SrAu₂Sn₂ (space group P4/nmm), geometry optimized at the r²SCAN level
functional: r2SCAN + SOC + Boltzmann transport with a constant mean free path
remark: not checked against measurements
transverse ordinary magnetoresistance Δρ/ρ_0 (three-axis mean, B × mean free path = 100 T·nm): 2.8 %
transverse ordinary magnetoresistance Δρ/ρ_0 (three-axis mean, B × mean free path = 1000 T·nm): 65 %
ordinary (orbital) longitudinal magnetoresistance averaged over three axes at a field–mean-free-path product of 100 T nm: 1.1 %
ordinary (orbital) longitudinal magnetoresistance averaged over three axes at a field–mean-free-path product of 1000 T nm: 17 %

monoclinic zirconia (space group P2₁/c), Ge replacing Zr complexed with C replacing O, charge +2, on the O site with 3 Zr at 2.05 to 2.16 Å, atom: Ge with 3 O at 1.90 to 2.27 Å and 1 C at 1.94 Å, part of the defect
functional: PBEsol ΔSCF on r2SCAN geometries
remark: such values missed their lab check
Ge 2p core-level binding energy shift relative to substitutional Ge on the Zr site in charge state 0: -0.74 eV

In-Zn-O in the amorphous phase (In:Zn at. ratio 1:2), O atom (bonded to 1 In and 3 Zn; 3.18 Å from the defect) at an O vacancy holding one H (charge +1; as H on metal; the missing O was bonded to 1 In and 3 Zn; nearest metals Zn at 1.6 Å, Zn at 2.3 Å, In at 2.3 Å, Zn at 2.9 Å and Zn at 3.6 Å)
functional: DFT-r2SCAN
remark: not checked against measurements; a learned potential made the glass; includes a lasting rearrangement of the glass; without the cell's charged background, about 0.2 eV higher per unit of positive charge; with the core hole its sign may differ
ΔE_B(O 1s, initial state) with respect to the pristine-film O average: -0.56 eV
ΔE_B(O 1s, initial state) with respect to the same site in the defect-free cell: -0.18 eV

(Zn, Zr) co-doped layered hexagonal GaN with 12.5% Zn and 12.5% Zr on the cation sites, layers held flat, σ = 0, single SQS configuration, Ga₃₆Zn₆Zr₆N₄₈
functional: HSE06 on r2SCAN+rVV10 geometries
remark: this method missed its lab check
theoretical band-gap energy (counting any defect levels): 2.23 eV

V_O in a-InGaZnO₄, E_F − E_CBM = 0, Δμ = 0 with respect to ½O₂
functional: DD-PBE0
remark: a learned potential made the glass; not checked against measurements
σ over samples of min E_f + E_m (long-range), charge +2: 0.17 eV

amorphous In-Ga-Zn oxide (In:Ga:Zn = 1:3:2), Ga atom (bonded to 4 O; 3.32 Å from the defect) at interstitial H (charge -1; as a hydroxyl; nearest metals Ga at 2.3 Å, Zn at 2.6 Å, Ga at 2.7 Å, Zn at 2.9 Å and Zn at 3.3 Å)
functional: DFT-r2SCAN
remark: such values missed their lab check; a learned potential made the glass; metals trap two of the electrons, and in HSE06 such forms are almost never as stable as charge +1
C_Q(⁷¹Ga): 11.9 MHz
quadrupole asymmetry parameter η: 0.84

gallium antimonide (space group F4̄3m), phosphorus on an antimony site at an antiphase domain boundary lying on (110), in the q = 0 charge state
functional: HSE06 on r2SCAN geometries (VASP)
remark: not checked against measurements
E_seg at the site nearest the fault plane, negative for binding: 0.147 eV
E_seg at the most stable site near the fault, negative for binding: -0.010 eV

a-SiOₓ (x = 1.5, Si₄₄O₆₆ model), one H2O molecule, in the ring of 8 Si and 6 O forming one cell's limiting constriction, whose centre lies 2.11 Å from the nearest atom of the undistorted network, shortest contact 1.64 Å for H···O
functional: transition-state theory on r2SCAN+rVV10
remark: not checked against measurements; the glass is a bond-switching model; uncertain by an order of magnitude or more; a real film may be far more permeable
log₁₀[P/(mol m⁻¹ s⁻¹ Pa⁻¹)] (that cell, dilute gas, 200 °C): -21.8
log₁₀[P/(mol m⁻¹ s⁻¹ Pa⁻¹)] (that cell, dilute gas, 400 °C): -20.0
log₁₀[P/(mol m⁻¹ s⁻¹ Pa⁻¹)] (that cell, dilute gas, 900 °C): -18.1

trilayer of hcp Ru(0001), an N-terminated B1 TiN(111) film 15 atomic planes thick, and hcp Ru(0001), listed bottom to top, bottom-up layer order, 9:7:9 surface meshes in the common cell, largest strain 1.6%, in-plane misorientation of close-packed rows 19° between layers 1 and 2 and 19° between layers 2 and 3
functional: r2SCAN + Landauer transport
remark: this method missed its lab check on sharp joins of pure metals; an idealized interface
Sharvin-corrected specific resistance: 2.21 fΩ m²
mean electron reflection probability: 79.1 %
G/A (Landauer): 0.3576 ×10¹⁵ S/m²

fluorosilicate glass (SiOF) with 7% F (modelled as Si36F8O68), one H2O molecule, at one cell's bottleneck, in a ring of 10 Si and 10 O atoms, centred 2.37 Å from the nearest atom of the undisturbed glass, closest contact H to F 1.80 Å, at the transition state
functional: r2SCAN+rVV10
remark: the glass is a bond-switching model
harmonic wavenumber ν̃ of the highest-frequency guest mode in a rigid glass matrix: 3870 1/cm
2nd highest harmonic frequency from the guest-only partial Hessian: 3780 1/cm
rigid-host harmonic frequency ω of guest mode 3 (in descending order of frequency): 1620 1/cm
4th highest guest harmonic frequency in the frozen-host approximation: 330 1/cm
5th highest guest harmonic frequency in the frozen-host approximation: 300 1/cm
6th highest guest harmonic frequency in the frozen-host approximation: 220 1/cm

clean (010)-oriented NiSi surface (Pnma convention, b shorter than a and c), Si atom (bonded to 3 H, and to 2 Ni of the surface; one of 2 alike) of intact adsorbed Si2H6, coverage 0.89 × 10¹⁴ cm⁻²
functional: PBEsol ΔSCF on r2SCAN+rVV10 geometries
remark: not checked against measurements; the thin slab distorts; the surface is metastable, as it has a lower form; at best metastable, as a reacted form is lower
Si 2p3/2 core-level shift relative to Si bonded to 3 H and one Si in gas-phase Si₂H₆ after adding the work function of the adsorbate-free surface: -1.96 eV

amorphous In-Ga-Zn-O (In:Ga:Zn = 2:1:1), O atom (bonded to 1 In, 1 Ga and 1 Zn; 3.45 Å from the defect) at interstitial H (charge -1; as H on metal; nearest metals Ga at 1.9 Å, In at 2.0 Å, Zn at 2.5 Å, In at 3.0 Å and In at 3.1 Å)
functional: LAK on r2SCAN geometries
remark: such values missed their lab check; a learned potential made the glass; usually not the lowest form at this charge
electric quadrupole coupling constant C_Q of the O-17 nucleus: 3.86 MHz

gas-phase negative-ion formation process CCl + e⁻ → Cl + C⁻
functional: B2GP-PLYP-D3(BJ)//ωB97X-D3(BJ)
remark: not checked against measurements
thermochemical onset at 0 K: 2.85 eV

clean RuAl(110) surface, surface Ru atom (bonded to 6 Al and 4 Ru, and to Cl of the adsorbate; 0.1 Å above the adsorbate-free surface's top heavy atom; one of 3 alike) beside reacted GaCl3 (split into ClGa (on Ru) and 2 × Cl (on Al and Ru)), coverage 1.00 × 10¹⁴ cm⁻²
functional: r2SCAN+rVV10
remark: other products may be lower
minimum bond distance r_min(Ru–Al): 2.51 Å
length of the longest ruthenium–aluminum bond: 2.67 Å
shortest Ru–Ru bond: 2.91 Å
longest Ru–Ru bond length: 3.03 Å
distance from surface Ru to the bonded Cl atom of the adsorbate: 2.49 Å

AlN(0001), with NH2 on three in four of the top Al atoms and NH3 on the rest, band of the scissor of NH2 bonded to Al (the lower in wavenumber of 2 such; 6 modes per cell), 1.0 nm² cell
functional: DFT-PBEsol
remark: not checked against measurements; the slab has an unscreened polarization field; rough, from few k-points
IR band intensity per simulation cell (sum over both field directions parallel to the surface): 82 km/mol

zinc-blende AlP (space group F-43m), interstitial H, charge +1, no free-carrier scattering, 1e20 defects/cm³, 300 K, relaxation-time approximation
functional: PBEsol (partly with r2SCAN force constants) + T-matrix and Boltzmann transport
remark: the same calculation in r2SCAN missed its lab check on dopants that give free carriers; the defect's scattering is probably a little low; rough, as an atom is too loosely held to be harmonic; rough, as it relaxed to another structure than r2SCAN's; that move may be an artifact of one k-point
vibrational frequency below which modes carry 50% of the phonon heat flux: 3.3 THz
phonon MFP at 50% thermal conductivity accumulation: 58 nm

platinum (space group Fm3̄m), freestanding 0.86-nm-diameter nanowire oriented along the [100] direction, 15 atoms per period
functional: r2SCAN on rescaled PBEsol geometries
remark: this method missed its lab check on elements' work functions
workfunction ϕ: 5.33 eV

dissociation of adsorbed CH₂CHCHCCCH₂ into adsorbed CH₂CCCHCHCH and H on the Al/Ir-terminated IrAl(110) surface
functional: rev-vdW-DF2
remark: not checked against measurements
reaction energy for separately adsorbed reactants and products: -0.02 eV

gallium arsenide, missing Ga atom, charge -2, spin 1/2, about C3v symmetry, nucleus: Ga with 4 As at 2.44 to 2.49 Å, 5.97 Å from the atom with the most spin, mean of 3 alike
functional: DFT-HSE06
remark: sensitive to the k-mesh
site spin magnetisation (Voronoi-cell integration): 0.014 electrons
atomic s spin population ρ_s (PAW sphere): 0.002 electrons
spin-up minus spin-down p occupation in the atom's PAW sphere: 0.010 electrons
d-projected spin magnetization within the atom's PAW sphere: 0.002 electrons

Ga-Zn-O in the amorphous phase (Ga:Zn at. ratio 1:2), Ga atom (neighbours O at 1.92, 1.93, 1.96 and 1.99 Å; H at 1.62 Å; nearest metal Zn at 2.97 Å; 1.62 Å from the defect) at an O vacancy holding two H (charge 0; as two H on metals; the missing O was bonded to 1 Ga and 3 Zn; nearest metals Zn at 1.6 Å, Ga at 1.9 Å, Zn at 1.9 Å, Zn at 3.0 Å and Zn at 3.2 Å)
functional: LAK on r2SCAN geometries
remark: such values missed their lab check; a learned potential made the glass; the sign means little, as η is near 1
C_Q(⁷¹Ga): 16.6 MHz
quadrupole asymmetry parameter η: 0.95

net deposition reaction TiBr₄ (g) + 6 SiH₄ (g) -> TiSi₂ (s) + 4 SiH₃Br (g) + 6 H₂ (g)
functional: RPBE//rev-vdW-DF2
remark: this method missed its lab check, putting depositions too far uphill
ΔE_elec of reaction: 0.48 eV
Gibbs free energy change at 200 °C for gaseous reactants and products each at 1 bar: -1.22 eV
Gibbs free energy change at 300 °C for gaseous reactants and products each at 1 bar: -1.54 eV
Gibbs free energy change at 400 °C for gaseous reactants and products each at 1 bar: -1.88 eV

alpha-silicon nitride, Ir replacing Si, 6c Wyckoff site, 4 N neighbors, mean distance 1.74 Å
functional: DFT-HSE06
remark: spin-orbit coupling matters here, and is left out; less sure for a partly filled d or f shell; a charge may not be stable; the host's gap may be too narrow
(2−/−) level relative to the valence band maximum: 4.29 eV
(2−/−) level's depth below the conduction band minimum: 1.84 eV
(3−/2−) level relative to the valence band maximum: 4.50 eV
(3−/2−) level's depth below the conduction band minimum: 1.63 eV

a vacancy of S beside a vacancy of S in the same plane in free-standing monolayer SnS (puckered)
functional: r2SCAN+rVV10
remark: the same atoms are lower as another defect; an unsure charge correction; such values missed their lab check
(0/2+) level relative to the valence band maximum: 0.53 eV
(0/2+) level's depth below the conduction band minimum: 1.34 eV
absolute (+2/0) transition level (vacuum level = 0): -4.43 eV

enolic acetylacetone molecule adsorbed on a clean RuO₂(110) slab, non-dissociative adsorption, θ = 0.85 nm⁻²
functional: rev-vdW-DF2
remark: the same calculation in r2SCAN+rVV10 missed its lab check; at best metastable, as a reacted form is lower in r2SCAN+rVV10
adsorption energy, defined as E(adsorbate/surface) − E(surface) − E(free adsorbate): -1.73 eV